With r2SCAN + SOC, we obtain for SrRh2(SeO3)4 (P2/m) a S (undoped, τ ∝ 1/DOS, 900 K) of -31 μV/K. Calculations on SrCa2Se3 (P-3m1) with r2SCAN+rVV10 yield a phonon free energy at 50 K of 26 meV per atom, a phonon free energy at 100 K of 22 meV per atom, a phonon free energy at 200 K of 1 meV per atom, a phonon free energy at 298 K of -32 meV per atom, a phonon free energy at 600 K of -175 meV per atom and a phonon free energy at 1000 K of -424 meV per atom. Calculations on β-gold monoselenide with r2SCAN + SOC (remark: The undoped crystal's own electrons and holes change the coefficient by 10 μV/K or more up to 10²⁰ per cm³ at 300 K, up to 10²⁰ at 600 K and up to 10²⁰ at 900 K, and the second set's often at heavier doping and lower temperature too. Those values, of which some even have their sign reversed, hang on the overlap, and on giving electrons and holes the same relaxation time. r2SCAN can close a real gap. HSE06 gives these bands a gap of 0.15 eV) yield a ratio of electrical conductivity to relaxation time along the highest-conductivity axis at room temperature without doping of 11 ×10¹⁸ per Ω m s, a ratio of electrical conductivity to relaxation time along the highest-conductivity axis at 600 K without doping of 19 ×10¹⁸ per Ω m s, a ratio of electrical conductivity to relaxation time along the highest-conductivity axis at 900 K without doping of 27 ×10¹⁸ per Ω m s, a second-highest principal conductivity over scattering time at room temperature without doping of 8.5 ×10¹⁸ per Ω m s, a second-highest principal conductivity over scattering time at 600 K without doping of 15 ×10¹⁸ per Ω m s and a second-highest principal conductivity over scattering time at 900 K without doping of 23 ×10¹⁸ per Ω m s. With r2SCAN and r2SCAN+rVV10, we obtain for Ba4As2O (I4mm) a largest linear electro-optic coefficient of 8.63 pm/V, a max. electro-optic FOM (n³r) of 180 pm/V and a maximum electro-optic figure of merit n³r/ε (ε along the field) of 5.72 pm/V. Calculations on CsYSe4 (P4/nbm) with r2SCAN+rVV10 yield a √⟨u²⟩ per Cartesian component for Cs at 0 K of 0.049 Å, a √⟨u²⟩ per Cartesian component for Y at 0 K of 0.041 Å and a √⟨u²⟩ per Cartesian component for Se at 0 K of 0.045 Å. Calculations on Pd3Rb2S4 (Fmmm) with r2SCAN meta-GGA yield a ΔE_hull of 0.0 meV per atom, a cohesive energy of the solid of 3.71 eV/atom and a density of 4.56 g cm⁻³. Calculations on SnCrAgSe2S2 (Imm2) with HSE06 hybrid DFT yield an optical dielectric constant of 8.63, a refr. index of 2.94, an optical birefringence of 0.058, an optical reflectivity at photon energies below Eg of 0.242 and an αe of 26.7 Å³ per formula unit. Calculations on NbInMg2N4 (Pmn21) with r2SCAN meta-GGA yield a second-order elastic constant C44 of 60.5 GPa, a second-order elastic constant C55 of 65.0 GPa and a second-order elastic constant C66 of 59.6 GPa. Calculations on AsS2 (C2) with r2SCAN meta-GGA (remark: signs depend on the cell's orientation) yield a second-harmonic generation coefficient d22 of -77.1 pm/V, a second-harmonic generation coefficient d16 of 19.5 pm/V, a second-harmonic generation coefficient d14 of -4.41 pm/V and a second-harmonic generation coefficient d23 of -3.08 pm/V. Calculations on GaCu2SmSr2O7 (Ima2) with r2SCAN meta-GGA yield a volume per atom of 13.1 Å³/atom. Calculations on Tl(IO3)3 (R-3) with r2SCAN+rVV10 and r2SCAN yield a ν of the strongest IR band of 680 cm^-1, a maximum IR mode intensity of 2643 km/mol, a sum of IR intensities of 8387 km/mol and a largest ωLO among the polar modes of 814 cm^-1. Calculations on holes in HgAsP (P3m1) with HSE06 + SOC yield a maximum PF/τ at room temperature of 22 ×10¹⁰ W/(m K² s), a maximum PF/τ at 600 K of 70 ×10¹⁰ W/(m K² s) and a maximum PF/τ at 900 K of 130 ×10¹⁰ W/(m K² s). Calculations on SeS2 (C2) with r2SCAN+rVV10 and r2SCAN yield a ν of the strongest IR band of 207 cm^-1, a maximum IR mode intensity of 21.3 km/mol, a sum of IR intensities of 48.2 km/mol and a largest ωLO among the polar modes of 438 cm^-1. With r2SCAN+U, we obtain for WTaCaO6 (P42nm) (T = 300 K) a κL along a in a single 100 nm grain of 5.0 W m-1 K-1, an intragrain lattice thermal conductivity along b for a grain size of 100 nm of 5.0 W m-1 K-1 and a c-axis lattice thermal conductivity of a single 100 nm grain of 3.5 W m-1 K-1. Calculations on defect chalcopyrite zinc gallium sulfide with r2SCAN meta-GGA yield a no of 2.340 and an index of refraction for c-polarized light of 2.362. With r2SCAN meta-GGA, we obtain for Na3As-type trilithium phosphide (T = 300 K) a median heat-carrier MFP of 8.8 nm, a median vg of heat-carrying phonons of 4.2 km s⁻¹ and a τ_median of heat-conducting phonons of 1.8 ps. With r2SCAN + SOC, we obtain for holes in Sn2Cu4Sr (I4/mcm) (remark: The undoped crystal's own electrons and holes change the coefficient by 10 μV/K or more up to 10²¹ per cm³ at 300 K, up to 10²¹ at 600 K and up to 10²¹ at 900 K, and the second set's often at heavier doping and lower temperature too. Those values, of which some even have their sign reversed, hang on the overlap, and on giving electrons and holes the same relaxation time. r2SCAN can close a real gap) a thermoelectric power (TEP) at 600 K with doping of 1e+18 per cubic centimetre of -2 μV/K, a thermoelectric power (TEP) at 600 K with doping of 1e+19 per cubic centimetre of -2 μV/K, a thermoelectric power (TEP) at 600 K with doping of 1e+20 per cubic centimetre of -3 μV/K and a thermoelectric power (TEP) at 600 K with doping of 1e+21 per cubic centimetre of -6 μV/K. With r2SCAN meta-GGA, we obtain for Sr2CaO3 (Fddd) a strontium phonon band centre of 151 cm^-1, a calcium phonon band centre of 213 cm^-1 and an oxygen phonon band centre of 313 cm^-1. Calculations on Al10Si2O19 (Pm) with r2SCAN meta-GGA (remark: signs depend on the cell's orientation) yield an e31 component of the piezoelectric stress tensor of -0.08 C/m2, an e32 component of the piezoelectric stress tensor of 0.06 C/m2, an e33 component of the piezoelectric stress tensor of -0.39 C/m2 and an e35 component of the piezoelectric stress tensor of 0.02 C/m2. With r2SCAN + SOC, we obtain for holes in In2CuAgTe4 (I-4) (remark: The undoped crystal's own electrons and holes change the coefficient by 10 μV/K or more up to 10¹⁸ per cm³ at 600 K and up to 10¹⁹ at 900 K, and the second set's often at heavier doping and lower temperature too. Those values, of which some even have their sign reversed, hang on the gap, and on giving electrons and holes the same relaxation time. r2SCAN usually makes a gap too narrow. HSE06 gives these bands a gap of 0.75 eV) a maximum PF/τ at room temperature of 5.1 ×10¹⁰ W/(m K² s), a maximum PF/τ at 600 K of 16 ×10¹⁰ W/(m K² s) and a maximum PF/τ at 900 K of 32 ×10¹⁰ W/(m K² s). Calculations on Ga2GeSe (I-42d) with r2SCAN + SOC (remark: The undoped crystal's own electrons and holes change the coefficient by 10 μV/K or more up to 10¹⁸ per cm³ at 900 K, and the second set's often at heavier doping and lower temperature too. Those values hang on the gap, and on giving electrons and holes the same relaxation time. r2SCAN usually makes a gap too narrow. HSE06 gives these bands a gap of 1.14 eV) yield an intrinsic carrier concentration at 600 K of 6.7e+15 per cm³ and an intrinsic carrier concentration at 900 K of 1.8e+17 per cm³. With r2SCAN meta-GGA, we obtain for Pt3CdO6 (Cmmm) a mass-specific isochoric heat capacity at 298 K of 0.231 J/g·K. With HSE06 + SOC, we obtain for electrons in NaBa3BiO6 (R-3c) a thermoelectric power (TEP) at 600 K with doping of 1e+18 per cubic centimetre of -508 μV/K, a thermoelectric power (TEP) at 600 K with doping of 1e+19 per cubic centimetre of -313 μV/K, a thermoelectric power (TEP) at 600 K with doping of 1e+20 per cubic centimetre of -137 μV/K and a thermoelectric power (TEP) at 600 K with doping of 1e+21 per cubic centimetre of -31 μV/K. With r2SCAN+U, we obtain for AgCoInF6 (P-31c) (at 300 K) a κ_lat (a axis) of 1.6 W m-1 K-1, a κL along b of 1.6 W m-1 K-1 and a lattice thermal conductivity along [001] of 0.91 W m-1 K-1.